Simulation summary

[SevenNet-0 (machine-learned potential)] YAl2Ga6 (P6/mmm): elastic constant C44 = 8.48 GPa, Poisson's ratio (Hill average) = 0.438, longitudinal speed of sound in a polycrystal = 3.571 km/s, transverse speed of sound in a polycrystal = 1.187 km/s, elastic Debye temperature = 151.9 K